Simulation summary

r2SCAN with a full core hole run on amorphous InGaZnO₄ with a low mass density of 5.24 g cm⁻³, O atom (neighbours Ga at 1.86 Å (which has 4 O), Ga at 1.86 Å (4 O), Ga at 1.88 Å (4 O)), quenched sample no. 7, free of defects, convolved with a 1 eV broadening function, energies calibrated on the observed peak of ZnO (remark: not checked against measurements; a learned potential made the glass) finished: cross section at the 1st of 2 maxima in the O K-edge NEXAFS spectrum = 1.33 Mb, cross section at the 2nd of 2 maxima in the O K-edge NEXAFS = 1.08 Mb
LAK with a full core hole on r2SCAN geometries run on non-crystalline Ga-Zn oxide of metal composition Ga:Zn = 5:1, mean spectrum of 8 random O atoms, quenched sample no. 2, free of defects, convolved with a 1 eV broadening function, energies calibrated on the observed peak of ZnO (remark: not checked against measurements; a learned potential made the glass) finished: O K-edge peak absorption cross section (single peak) = 1.07 Mb